First-principles data

RuFeSi4 in R-3m by PBE => density of states within about 0.2 eV of the Fermi level 0.550 states/eV per atom
Ge5SiN8 in I-4 by MACE-MPA-0+D3(BJ) (machine-learned potential) => lowest optical phonon at the zone centre (negative if imaginary) 149.9 cm⁻¹